Simulation summary

Nb2O3 [R-3c, No. 167], (11-20) slab / DFT-r2SCAN / surface energy σ: 0.68 J/m^2
SnAu2Cs2 [P4_2/mmc, No. 131] / DFT-HSE06 / calculated VBM–CBM gap: 0.00 eV
V4Al8BaO17 [P6_3/mmc, No. 194] / r2SCAN+U / enthalpy of formation: -3.01 eV per atom
Mn3Fe8O16 [P2] / r2SCAN+U / highest magnetic moment on any atom: 4.07 μ_B / magnetization: 0.51 T / energy change from FM to the most stable non-FM ordering: -248 meV per magnetic atom
TiTeF8 [P2_1, No. 4] / r2SCAN+rVV10 / density: 3.94 g/cm³ / energy relative to the most stable decomposition products: 16 meV/atom / cohesive energy of the solid: 4.40 eV per atom
Cs2AuBi [Cmcm], (100) surface / DFT-r2SCAN / VBM depth below vacuum: 1.57 eV
MnNa4O4 [P-42_1c, No. 114] / r2SCAN+U / calculated VBM–CBM gap: 0.99 eV
CoFeMn2 [P4mm, No. 99] / DFT-r2SCAN / enthalpy of formation: -0.16 eV per atom
Mn2C [Pnnm, No. 58], (011) slab / DFT-PBEsol / vacuum work function: 4.43 eV
ZnHgK2H4 [I-42m, No. 121] / DFT-r2SCAN / magnetization M: 0.00 μB per atom
MgReF6 [R-3] / DFT-r2SCAN (remark: the magnetic order is undecided) / highest magnetic moment on any atom: 1.49 μ_B / magnetization: 0.33 T / energy change from FM to the most stable non-FM ordering: 0.0 meV per magnetic atom
ZnSiO3 [R3c, No. 161] / DFT-r2SCAN / enthalpy of formation: -2.27 eV per atom [experiment: ZnSiO3 (phase not stated): formation enthalpy = -1260 kJ/mol (298 K)]